{"formula": "Ru1 Ta2 W2", "sg": "I4/mmm", "xc": "PET-OMat-S (machine-learned potential)", "incompressibility [GPa]": 255}
{"formula": "C2 Cd1 Tl1 Zr4", "sg": "P-6m2", "xc": "PET-MAD-S 1.6 (machine-learned potential)", "lowest zone-center optical phonon frequency (negative if imaginary) [1/cm]": 41.67}